Simulation summary

Ni14IrGa (Amm2)
functional: r2SCAN
occupation n_4p per Ga atom: 2.7
occupied Ga 4p band center relative to the Fermi level: -4.70 eV

KSbBrF3 (P-1)
functional: r2SCAN
occupation n_4p per Br atom: 5.6
Br 4p-band center vs. VBM (occupied states): -0.91 eV
occupation n_2p per F atom: 5.6
F 2p-band center vs. VBM (occupied states): -4.11 eV

LaPd2AsP (P4/nmm)
functional: r2SCAN
occupation n_4s per As atom: 1.6
occupied As 4s band center relative to the Fermi level: -11.36 eV
occupation n_4p per As atom: 3.4
occupied As 4p band center relative to the Fermi level: -4.05 eV
occupation n_3p per P atom: 3.7
occupied P 3p band center relative to the Fermi level: -3.89 eV

GdPaRu2 (P4/mmm)
functional: r2SCAN
occupation n_5f per Pa atom: 1.7
occupied Pa 5f band center relative to the Fermi level: -1.91 eV
occupation n_4d per Ru atom: 7.3
occupied Ru 4d band center relative to the Fermi level: -2.46 eV